Simulation summary

According to PBEsol, ZrRu2SiGe [P4/mmm, no. 123] (superlattice with 1/1 periodicity) has an E_form of -0.64 eV/atom.